DFT results

r2SCAN+rVV10 gives cubic LiBiSe2 (Fd-3m) a ρ of 6.50 g/cc, an E_hull (compound itself excluded from the hull) of -20 meV atom⁻¹ and a cohesive energy per atom of 3.22 eV per atom.

r2SCAN+U gives tetragonal Mn5Ge3O12 (I41/a) a ρ of 5.13 g/cc and an E_hull (compound itself excluded from the hull) of 28 meV atom⁻¹.